Simulation summary

With transition-state theory on HSE06-D3(BJ)//r2SCAN+rVV10, we obtain for the reaction Ru(C6H6)(chd·H)* + H2 → RuH(C6H6)* + chd·H2 on Si(100)-(2×1), with one H on each dimer atom, carrying the product of Si-H* + Ru(C6H6)(chd) → Si-Ru(C6H6)(chd·H)* (cell footprint 1.18 nm², gas pressure set to 10 Pa) (remark: not checked against measurements; a higher saddle may lie on the way; a lower path may exist; the saddle covers only part of the step) a log10 of the net rate per site in s⁻¹ at 150 °C, ignoring competing reactions of -7.8, a log10 of the net rate per site in s⁻¹ at 250 °C, ignoring competing reactions of -5.6, a log10 of the net rate per site in s⁻¹ at 350 °C, ignoring competing reactions of -4.0 and a log10 of the net rate per site in s⁻¹ at 450 °C, ignoring competing reactions of -2.9.
Calculations on the reaction MoO2(acac)2 → MoO2(acac)* + acac* (MoO2(acac)2 = bis(acetylacetonato)dioxomolybdenum) on amorphous WO3 with an OH density of 4.1 nm⁻², as a model of native W oxide (cell footprint 1.46 nm², gas pressure set to 10 Pa) with transition-state theory on r2SCAN+rVV10 (remark: this method missed its lab check on sticking probabilities; a higher saddle may lie on the way; an approximate top, which may be no true saddle; one patch of a glass that a learned potential made; the product can fall back, so it assumes a further step that takes 1 s; with estimated vibrations) yield a log10 of the net rate per site in s⁻¹ at 150 °C, ignoring competing reactions of 1.3, a log10 of the net rate per site in s⁻¹ at 250 °C, ignoring competing reactions of 1.2, a log10 of the net rate per site in s⁻¹ at 350 °C, ignoring competing reactions of -1.6 and a log10 of the net rate per site in s⁻¹ at 450 °C, ignoring competing reactions of -3.8.
Calculations on the reaction N-H* + Hf(NMe2)4 → N-Hf(NMe2)3* + HNMe2 (Hf(NMe2)4 = tetrakis(dimethylamido)hafnium) at a full inhibitor layer of phenol (bound by phenol → C6H5O* + H*; 1.7 per nm²) on amorphous Si3N4 with 4.3×10¹⁴ cm⁻² NH2 and 4.3×10¹⁴ cm⁻² NH (cell footprint 1.16 nm², gas pressure set to 10 Pa) with transition-state theory on optB88-vdW//r2SCAN+rVV10 (remark: not checked against measurements; its edge-sharing tetrahedra may be unusually reactive; one patch of a glass that a learned potential made; the slab has a lower form; with estimated vibrations) yield a log10 of the net rate per site in s⁻¹ at 150 °C, ignoring competing reactions of 0.3, a log10 of the net rate per site in s⁻¹ at 250 °C, ignoring competing reactions of -0.1 and a log10 of the net rate per site in s⁻¹ at 350 °C, ignoring competing reactions of -0.9.
Calculations on the reaction C4H11OSi* + H2 → SiMe3(OMe) + H* at a full inhibitor layer of methoxytrimethylsilane (bound by SiMe3(OMe) → SiC4H11O* + ½ H2; 2.5 per nm²) on bare Ru(0001) slab (cell footprint 1.57 nm², gas pressure set to 10 Pa) with transition-state theory on r2SCAN+rVV10 (remark: this method missed its lab check on layers' densities and losses; a barrierless path may exist; a higher saddle may lie on the way; some of the layer's molecules broke further as it was packed; the loss may only thin the layer) yield a log10 of the net rate per site in s⁻¹ at 150 °C, ignoring competing reactions of -1.2, a log10 of the net rate per site in s⁻¹ at 250 °C, ignoring competing reactions of 1.4, a log10 of the net rate per site in s⁻¹ at 350 °C, ignoring competing reactions of 2.3 and a log10 of the net rate per site in s⁻¹ at 450 °C, ignoring competing reactions of 2.5.
Calculations on the reaction F* + MoOCl4 → MoOFCl4* (bound by one of its O in the place of that F) on a-SiO2 surface covered with fluorine at 4.1 atoms/nm² (cell footprint 1.45 nm², gas pressure set to 10 Pa) with transition-state theory on rev-vdW-DF2//r2SCAN+rVV10 (remark: this method missed its lab check on sticking probabilities; one patch of a glass that a learned potential made; the product can fall back, so it assumes a further step that takes 1 s; the slab has a lower form; with estimated vibrations) yield a log10 of the net rate per site in s⁻¹ at 150 °C, ignoring competing reactions of -16.2, a log10 of the net rate per site in s⁻¹ at 250 °C, ignoring competing reactions of -15.8, a log10 of the net rate per site in s⁻¹ at 350 °C, ignoring competing reactions of -15.5 and a log10 of the net rate per site in s⁻¹ at 450 °C, ignoring competing reactions of -15.3.
With transition-state theory on r2SCAN+rVV10, we obtain for the reaction MoO2Cl2 → MoOCl2* + O* at a full inhibitor layer of aniline (bound by aniline → C6H6N* + ½ H2; 3.4 per nm²) on uncovered WC(0001) terminated by W (cell footprint 0.88 nm², gas pressure set to 10 Pa) (remark: not checked against measurements; from a constrained structure, not a true saddle; the layer has a lower form; the product can fall back, so it assumes a further step that takes 1 s; the top may be a constrained point on the way into the layer; with estimated vibrations) a log10 of the net rate per site in s⁻¹ at 250 °C, ignoring competing reactions of 4.2.
Calculations on the reaction MoO2Cl2 → MoOCl2* + O* at a full inhibitor layer of butanethiol (bound by BuSH → C4H9S* + ½ H2; 5.0 per nm²), less one molecule per cell, on Mo(110) with a (2×1) overlayer of 0.5 ML O in threefold hollow sites (cell footprint 1.82 nm², gas pressure set to 10 Pa) with transition-state theory on r2SCAN+rVV10 (remark: not checked against measurements; from a constrained structure, not a true saddle; the inhibitors move aside, over an unknown barrier; the product can fall back, so it assumes a further step that takes 1 s; the reference layer relaxed to a lower form; the top may be a constrained point on the way into the layer; with estimated vibrations) yield a log10 of the net rate per site in s⁻¹ at 250 °C, ignoring competing reactions of 0.4, a log10 of the net rate per site in s⁻¹ at 400 °C, ignoring competing reactions of -1.9 and a log10 of the net rate per site in s⁻¹ at 550 °C, ignoring competing reactions of -4.0.
Calculations on the reaction C4H9S* + H* → BuSH at a full inhibitor layer of butanethiol (bound by BuSH + OH* → C4H9S* + H2O; 3.8 per nm²) on hydroxyl-covered (-111) face of monoclinic-phase HfO2 with 2.3 singly coordinated and 2.3 bridging OH species per nm² (A = 1.31 nm² per cell) with transition-state theory on ωB97M-V//r2SCAN+rVV10 (remark: r2SCAN+rVV10 missed its lab check on layers' densities and losses; the loss may only thin the layer; the saddle may be that of another motion) yield a log10 of the net rate per site in s⁻¹ at 150 °C, ignoring competing reactions of -4.6, a log10 of the net rate per site in s⁻¹ at 250 °C, ignoring competing reactions of -0.2, a log10 of the net rate per site in s⁻¹ at 350 °C, ignoring competing reactions of 2.8 and a log10 of the net rate per site in s⁻¹ at 450 °C, ignoring competing reactions of 4.9.
Calculations on the reaction N-H* + RuCp2 → N-Ru(C5H5)* + CpH (RuCp2 = bis(cyclopentadienyl)ruthenium) on TiN(111), with a full layer of NH in the places of the next N (0.93 nm² cell, gas at 10 Pa) with transition-state theory on optB88-vdW//r2SCAN+rVV10 (remark: r2SCAN+rVV10 missed its lab check on sticking probabilities) yield a log10 of the net rate per site in s⁻¹ at 150 °C, ignoring competing reactions of -25.3, a log10 of the net rate per site in s⁻¹ at 250 °C, ignoring competing reactions of -20.3, a log10 of the net rate per site in s⁻¹ at 350 °C, ignoring competing reactions of -16.9 and a log10 of the net rate per site in s⁻¹ at 450 °C, ignoring competing reactions of -14.4.
Calculations on the reaction MoOCl3* + H2 → MoHCl3(OH)* on amorphous Ta2O5 at 4.7 OH per nm² with surface O-MoOCl3* formed via O-H* + MoOCl4 → O-MoOCl3* + HCl (cell footprint 1.27 nm², gas pressure set to 10 Pa) with transition-state theory on rev-vdW-DF2//r2SCAN+rVV10 (remark: not checked against measurements; one patch of a glass that a learned potential made; the precursor's own reaction is doubtful; the product can fall back, so it assumes a further step that takes 1 s; the slab has a lower form; with estimated vibrations) yield a log10 of the net rate per site in s⁻¹ at 150 °C, ignoring competing reactions of -19.9, a log10 of the net rate per site in s⁻¹ at 250 °C, ignoring competing reactions of -18.2, a log10 of the net rate per site in s⁻¹ at 350 °C, ignoring competing reactions of -17.1 and a log10 of the net rate per site in s⁻¹ at 450 °C, ignoring competing reactions of -16.4.
With transition-state theory on optB88-vdW//r2SCAN+rVV10, we obtain for the reaction [C2H3O2]* + Hf(MeCp)2Me2 → Me* + [C2H3O2]Hf(MeCp)2Me* (Hf(MeCp)2Me2 = dimethylbis(methylcyclopentadienyl)hafnium) at a full inhibitor layer of acetic acid (bound by AcOH → C2H3O2* + ½ H2; 7.4 per nm²), less one molecule per cell, on bare W(110) slab (cell footprint 1.48 nm², gas pressure set to 10 Pa) (remark: not checked against measurements; from a constrained structure, not a true saddle; its electronic state is in doubt; the final products' energy is unknown; with estimated vibrations) a log10 of the net rate per site in s⁻¹ at 150 °C, ignoring competing reactions of -45.8, a log10 of the net rate per site in s⁻¹ at 250 °C, ignoring competing reactions of -37.6 and a log10 of the net rate per site in s⁻¹ at 350 °C, ignoring competing reactions of -32.1.
Calculations on the reaction O-H* + Mo(C6H6)2 → O-Mo(C6H6)(C6H6·H)* on a-MoO3 surface (4.1 OH nm⁻²) representing the native oxide of molybdenum (cell footprint 1.46 nm², gas pressure set to 10 Pa) with transition-state theory on r2SCAN+rVV10 (remark: this method missed its lab check on sticking probabilities; a higher saddle may lie on the way; a lower path may exist; a structure isn't fully relaxed; an unconfirmed saddle; an upper limit; one patch of a glass that a learned potential made; the product can fall back, so it assumes a further step that takes 1 s; with estimated vibrations) yield a log10 of the net rate per site in s⁻¹ at 150 °C, ignoring competing reactions of -2.8, a log10 of the net rate per site in s⁻¹ at 250 °C, ignoring competing reactions of -2.0, a log10 of the net rate per site in s⁻¹ at 350 °C, ignoring competing reactions of -1.5 and a log10 of the net rate per site in s⁻¹ at 450 °C, ignoring competing reactions of -1.1.
With transition-state theory on optB88-vdW//r2SCAN+rVV10, we obtain for the reaction CoCp(CO)2 → Co(C5H5)(CO)* + CO* (CoCp(CO)2 = dicarbonyl(cyclopentadienyl)cobalt) at a full inhibitor layer of acetylacetone (enol) (bound by Hacac → C5H7O2* + ½ H2; 2.7 per nm²) on bare Co(0001) (1.47 nm² cell, gas at 10 Pa) (remark: not checked against measurements; from a constrained structure, not a true saddle; the inhibitors move aside, over an unknown barrier; the top may be a constrained point on the way into the layer; with estimated vibrations) a log10 of the net rate per site in s⁻¹ at 150 °C, ignoring competing reactions of -11.1, a log10 of the net rate per site in s⁻¹ at 250 °C, ignoring competing reactions of -9.3 and a log10 of the net rate per site in s⁻¹ at 350 °C, ignoring competing reactions of -8.1.
With transition-state theory on r2SCAN+rVV10, we obtain for the reaction O-[C6H11]* + HfCl4 → O-HfCl3* + [C6H11]Cl at a full inhibitor layer of 3-hexyne (bound by hexyne + H* → C6H11*; 2.8 per nm²) on model native oxide of Cu: Cu2O(100), bridging OH coverage 5.6 per nm² (cell footprint 1.43 nm², gas pressure set to 10 Pa) (remark: not checked against measurements; a higher saddle may lie on the way; an unconfirmed saddle; other bonds change too; the separated products may be too high; with estimated vibrations) a log10 of the net rate per site in s⁻¹ at 150 °C, ignoring competing reactions of -23.2, a log10 of the net rate per site in s⁻¹ at 250 °C, ignoring competing reactions of -16.4 and a log10 of the net rate per site in s⁻¹ at 350 °C, ignoring competing reactions of -13.4.
With transition-state theory on r2SCAN+rVV10, we obtain for the reaction C2H5O* + H2O → EtOH + OH* at a full inhibitor layer of ethanol (bound by EtOH → C2H5O* + H*; 5.1 per nm²) on clean (001) surface of C54-type TiSi2 (cell footprint 1.57 nm², gas pressure set to 10 Pa) (remark: this method missed its lab check on layers' densities and losses; a barrierless path may exist; other bonds change too; the loss may only thin the layer; the reference surface relaxed to a lower form; the saddle may be that of another motion; the slab has a lower form; the surface rearranged as it relaxed) a log10 of the net rate per site in s⁻¹ at 150 °C, ignoring competing reactions of -0.4, a log10 of the net rate per site in s⁻¹ at 250 °C, ignoring competing reactions of 0.6, a log10 of the net rate per site in s⁻¹ at 350 °C, ignoring competing reactions of 1.2 and a log10 of the net rate per site in s⁻¹ at 450 °C, ignoring competing reactions of 1.6.
With transition-state theory on rev-vdW-DF2//r2SCAN+rVV10, we obtain for the reaction Cu(hfac)2 → Cu(hfac)* + hfac* (Cu(hfac)2 = bis(hexafluoroacetylacetonato)copper) at a full inhibitor layer of aniline (bound by aniline → C6H6N* + ½ H2; 5.4 per nm²) on bare Cu(111) slab (cell footprint 1.48 nm², gas pressure set to 10 Pa) (remark: not checked against measurements; a lower path may exist; an inhibitor lifts off the surface, over an unknown barrier; crowded by its periodic images; from a constrained structure, not a true saddle; includes a rearrangement of the surface; the final products' energy is unknown; the inhibitors move aside, over an unknown barrier; with estimated vibrations) a log10 of the net rate per site in s⁻¹ at 150 °C, ignoring competing reactions of -72.0, a log10 of the net rate per site in s⁻¹ at 250 °C, ignoring competing reactions of -58.5 and a log10 of the net rate per site in s⁻¹ at 350 °C, ignoring competing reactions of -49.2.